We ran AM05 on RbSrAu10 [No. 191] (remark: doubtful: it includes the strain energy of another functional's geometry) and found that its energy of mixing from RbAu5 and SrAu5 in the P6/mmm structure is 7.086 meV/atom.